Task: estimate the r²SCAN+rVV10 result for BaAg2ScSe4 (I222).
Answer: calculated band gap 0.00 eV

Q: What does DFT-r2SCAN give for CaPd3Ga2 (P6/mmm)?
A: The plasma frequency is 5.10 eV, the rms Fermi velocity is 9.34 ×10⁵ m/s, the resistivity times mean free path is 19.9 ×10⁻¹⁶ Ω m², the lowest plasma frequency is 2.49 eV, the highest plasma frequency is 8.10 eV and the resistivity times mean free path along best axis is 8.52 ×10⁻¹⁶ Ω m².